Simulation summary

Crystal & Symmetry & System & Theory & Result \\
\hline
GeNi2Si (1 0 0) & P2_1, monoclinic & 9.1 Å thin film & RPBE & mean density of states in a window of roughly ±0.2 eV centred on E_F 0.358 states/eV per atom \\
L10 FePd (1 1 0) & - & 9.4 Å thin film & DFT (PBE) & mean density of states in a window of roughly ±0.2 eV centred on E_F 0.870 states/eV per atom; spin polarization ratio near the Fermi energy -59.34 %; maximum spin magnetic moment on a single atom 3.135 μ_B \\
TlAs & F-43m & (110) surface, 13.5 Å film & DFT (PBE) & mean density of states in a window of roughly ±0.2 eV centred on E_F 0.043 states/eV per atom \\
AgAlLi2 (1 1 0) & F-43m, cubic & 6.6 Å thin film & DFT (PBEsol) & mean density of states in a window of roughly ±0.2 eV centred on E_F 0.422 states/eV per atom \\